1. Al$_6$RuIrTi (P4mm): HSE calculated energy gap 0.00 eV
2. In$_4$SiGeS$_2$Te$_4$ (Amm2), under 1 GPa: OFR2 calculated energy gap 0.00 eV
3. K2NaLiZn2Se4 (C222): DFT-LDA calculated energy gap 1.49 eV
4. KLi2As (R3m), on the lattice of KLi2P: MVS calculated energy gap 0.94 eV
5. chalcopyrite magnesium germanium phosphide, biaxial ε$_∥$ = +1%, (100) plane: HSE calculated energy gap 2.18 eV [measured: unstrained MgGeP2 (sphalerite, F-43m): band gap 2.0 eV]
6. MgLaCu2Ge2 (P-3m1), on the lattice of MgLaPd2Ge2: HSE calculated energy gap 0.00 eV
7. Ti$_3$TaC$_2$N$_2$ (P4/mmm), constrained to the HfTi$_3$C$_2$N$_2$ lattice: DFT-LDA calculated energy gap 0.00 eV
8. BaAuNaTeSe (P2): M05-2X calculated energy gap 4.98 eV
9. Ga$_3$Sc$_4$N$_7$ (R3m), constrained to the Sc$_4$In$_3$N$_7$ lattice: HSE calculated energy gap 1.76 eV
10. Cu$_3$AuPd$_2$ (P4/mmm): optPBE-vdW calculated energy gap 0.00 eV
11. Pt (platinum) (I4/mmm): rSCAN calculated energy gap 0.00 eV [measured: Pt (Fm-3m): band gap 0 eV (a metal, no gap)]
12. Li2ZnScInSe4S (Cm): HSE calculated energy gap 2.91 eV